Computed values

| compound | system | theory | remark | ¹⁷O quadrupole coupling constant (C_Q) [MHz] |
|---|---|---|---|---|
| amorphous InGaZnO4 of low density (5.53 g/cm³) | O atom (bonded to 2 In and 2 Zn at 2.07 to 2.17 Å), defect-free, quenched sample 5 | HSE06 on r2SCAN geometries | such values missed their lab check; a learned potential made the glass | 4.48 |